Formula; Case; Theory; Remark; Elastic stiffness coefficient c11 (Voigt notation) [GPa]; Elastic stiffness coefficient c22 (Voigt notation) [GPa]; Elastic stiffness coefficient c33 (Voigt notation) [GPa]; Elastic stiffness coefficient c23 (Voigt notation) [GPa]; Elastic stiffness coefficient c13 (Voigt notation) [GPa]; Elastic stiffness coefficient c12 (Voigt notation) [GPa]
ZrO2:(Si,Ti) in the polar Pca2₁ phase, on 3.12% and 3.12% of cation sites respectively; stress-free, one quasi-random Zr30SiTiO64 cell, single domain, axis 1 the long one and 3 along the polarization as counted from fluorite; DFT-HSE06; "not checked against measurements; the polar phase is strongly distorted"; 259; 409; 408; 144; 89; 111